1. LiNbCl₆ (lithium niobium chloride) (space group R3̄, #148), under uniaxial strain of -1.6% in the [0001] direction: LDA calculated electronic band gap 1.90 eV
2. Ta3VO10 (space group Pm), at 9 GPa: HSE06 calculated electronic band gap 2.56 eV
3. intermetallic RbAu (space group Pm3̄m, #221), ε_biax = +2.25% in the (001) plane, all other strains zero: r2SCAN calculated electronic band gap 0.79 eV
4. Cd2HgZnS4 (space group P3m1), P3m1 order with 10% unlike pairs: HSE06@PBE calculated electronic band gap 1.34 eV
5. InS (indium sulfide) (space group Pnnm, #58): PBEsol+D3(BJ) (remark: doubtful: the result may owe much to the strain of another method's geometry) calculated electronic band gap 1.35 eV [experiment: band gap 2.07 eV (β, orthorhombic, indirect)]
6. Cs₄Au₆S₅ (cesium gold sulfide) (space group P31m, #157), pressurized to 1 GPa: HSE06@PBE calculated electronic band gap 3.09 eV
7. CaPdF₆ (calcium palladium fluoride) (space group R3̄, #148), biaxially strained by -2% in the (0001) plane: PBEsol calculated electronic band gap 2.12 eV
8. LiOH (space group R3m), -4.5% uniaxial strain along [0001], other dimensions held: HSE03 calculated electronic band gap 6.58 eV
9. MgInAlO₄ (magnesium indium aluminum oxide) (space group Imma, #74), constrained to the CdInAlO₄ lattice: PBE calculated electronic band gap 2.06 eV
10. SnMoSe₄ (tin molybdenum selenide) (space group P3m1, #156): PBEsol calculated electronic band gap 0.00 eV
11. SrLi₂Si₂ (strontium lithium silicide) (space group I4/mmm, #139): r²SCAN+D4 calculated electronic band gap 0.00 eV
12. tiemannite (HgSe): revPBE+D3(BJ) calculated electronic band gap 0.00 eV [experiment: band gap 0.0 eV (zero-gap material)]
13. TaV3O8 (space group Cmmm), -1.6% biaxial strain in the (100) plane: PBE calculated electronic band gap 0.00 eV
14. HfSi₃O₈ (space group C2/m, #12): GW (G0W0 from PBE) calculated electronic band gap 5.71 eV
15. GeTiO₃ (space group P4mm, #99): HSE06 calculated electronic band gap 2.74 eV
16. SrPbZrTiO₆ (space group Pmm2, #25): HSE06 calculated electronic band gap 3.71 eV